First-principles data

AgIn (P-6m2) | PBE+D3 (remark: without LO-TO splitting) | ω_max(Γ) 155 cm-1
BeHgS2 (P3m1) | PET-MAD-S 1.6 (machine-learned potential) (remark: without LO-TO splitting) | ω_max(Γ) 599 cm-1
AgSb (P-6m2) | PBE+D3 (remark: without LO-TO splitting) | ω_max(Γ) 130 cm-1
TaRu2Al (P4/mmm) | GGA-PBEsol (remark: without LO-TO splitting) | ω_max(Γ) 364 cm-1
cubic K3Bi (Fm-3m) | GGA-PBEsol (remark: without LO-TO splitting) | ω_max(Γ) 112 cm-1
IrCuAl2 (P4/mmm), cell parameters taken from NiCuAl2 | LDA (remark: without LO-TO splitting) | ω_max(Γ) 456 cm-1
hexagonal close-packed Y, +1.5% (0001) biaxial strain | GGA-PBEsol (remark: without LO-TO splitting) | ω_max(Γ) 160 cm-1
LiRuGa2 (Fm-3m) | GGA-PBEsol (remark: without LO-TO splitting) | ω_max(Γ) 406 cm-1
ε-TiH2, applied [001]–[110] shear of +1.12% | PET-OMAD-S (machine-learned potential) (remark: without LO-TO splitting) | ω_max(Γ) 1341 cm-1
TiAlCu2 (P4mm) | GGA-PBEsol (remark: without LO-TO splitting) | ω_max(Γ) 310 cm-1
NbZr2TiN4 (P4/mmm) | r²SCAN (remark: without LO-TO splitting) | ω_max(Γ) 548 cm-1
TiHfCN (P3m1) | MACE-MPA-0 (machine-learned potential) (remark: without LO-TO splitting) | ω_max(Γ) 629 cm-1